We ran HSE on a regular C-C bond with added F near the interface of SiO2 on the polar faces of 4H-SiC (model 4) (1.1 Å into the 4H-SiC from interface 1, the Si face, (0001), of 4H-SiC against SiO2) (remark: one site in one model; the passivant doesn't stay bonded at the defect; the defect moves or rebonds away from this site; this method missed its lab check) and found that its (+1/-1) charge transition level above the VBM of 4H-SiC is 1.18 eV.
We ran HISS + one-dimensional multiphonon theory with HSE06 coupling on interstitial Au in α-Al2O3 in R-3c (net spin 0 μB at charge +1 and 1 μB at charge 0, in a metastable form at charge 0) (remark: one charge is never the lowest (negative U); it has rearranged away from the named sites; from an extrapolated curve; near or past the s-wave limit, so it only shows fast capture; such values missed their lab check badly, and real capture can be far faster) and found that its electron-capture cross section of the +1 charge state at 300 K, direct multiphonon process is 5.9e-12 cm².
We ran transition-state theory on ωB97M-V//r2SCAN+rVV10 on the reaction O-H* + InMe3 → O-InMe2* + CH4 (InMe3 = trimethylindium) on a-HfO2 with a surface OH coverage of 6.7 per nm² (1.19 nm² supercell, gas pressure 10 Pa) (remark: not checked against measurements; one patch of a glass that a learned potential made) and found that its Arrhenius-form activation energy for release of the gaseous product from the surface at 250 °C is 0.01 eV and its log10(k_des/s⁻¹) of the gaseous product at 250 °C is 12.8.
We ran HSE on an interstitial O atom (O_i) in diamond-cubic germanium and found that its closest oxygen–germanium distance, charge state 0 is 1.75 Å.
When the etch step (*O)3SiF + PF5(g) → (*O)2SiF2 + *OPF4 (PF5 breaking the Si-O back bond) on (101)-oriented α-cristobalite SiO2 with 4.9 single surface silanol groups per square nanometer (periodic slab with a lateral area of 1.63 nm²) is calculated with r2SCAN+rVV10 (remark: so low a frequency is only rough), the lower limit of the transition-state imaginary vibrational frequency is 34 cm-1.
We ran r²SCAN on an unsupported 0.77-nm-thick nanosheet with (111) faces, made of RhAl (rhodium aluminide) in #221 (9-atomic-layer slab with two Al-terminated surfaces) (remark: not checked against measurements) and found that its excess energy with respect to bulk at 0 K with metallic aluminum as the reference for surplus atoms is 0.347 eV per atom and its 0 K surface excess energy per nominal area with a metallic Al reservoir for off-stoichiometric atoms is 1.63 J/m2.
We ran ωB97X-D3(BJ) on gaseous MoCp2Me⁺ (triplet, cation of: bis(cyclopentadienyl)(methyl)molybdenum) (remark: a ground state's spin is unsure) and found that its zero-point vibrational energy (ZPVE) is 5.692 eV.
We ran r2SCAN+rVV10 on O-covered Ru(0001) at a coverage of 15.9 O atoms/nm², starting from the clean surface (lateral cell area of 0.76 nm²) and found that its initial-state mean Bader charge of the surface ruthenium atoms that go on to bond 3 added O is -0.06 e, its post-modification mean Bader charge of surface Ru bound to 3 added O is 0.76 e, its mean d(Ru–Ru) of intact back bonds, pre-modification, surface Ru receiving 3 added O is 2.656 Å and its mean Ru–Ru back-bond length after modification, intact back bonds of surface Ru bonded to 3 added O is 2.698 Å.